Computed values

crystal	symmetry	method	result	experiment
calcium nickel tin nitride (CaNiSnN₂)	Pnma	the learned potential PET-OMATPES, at its own relaxed structure and not DFT's	mean atomic volume of the MLFF-optimized structure 15.41 Å3/atom; E_f (MLIP energies, MLIP-relaxed geometries) -0.188 eV/atom; ΔE_MLIP vs. competing phases (all phases MLIP-relaxed) 313 meV per atom	-
Ti₄Co₂Pd₃Sn₄ intermetallic	P4₂/nmc	r2SCAN	ρ 7.88 g/cm3; energy relative to competing phases 35 meV per atom; cohesive energy of the solid 4.64 eV/atom; D(EF) 0.16 per eV per atom	-
ordered MgSe₀.₂S₀.₈ (1 1 4) surface	I4/mmm	r2SCAN	surface energy σ 0.61 J/m2	-
α-alumina	-	HSE06	calculated direct gap Eg^dir 8.10 eV	band gap 8.7 eV (α, single crystal)
zinc titanium molybdenum nitride (Zn₂TiMoN₄)	P6₃/mmc	r2SCAN	E_f -0.58 eV/atom	-
Sr₂Sn intermetallic	Pnma	r2SCAN	shear modulus 16 GPa; modulus of elasticity in tension 40 GPa	-
manganese(II) oxide	Pm-3n	r2SCAN+U	compression modulus 96 GPa	MnO (Fm-3m): bulk modulus 154 GPa (polycrystal, 298 K)
Al2VO4	P4122	HSE06	net spin moment 0.00 Bohr magnetons per atom	-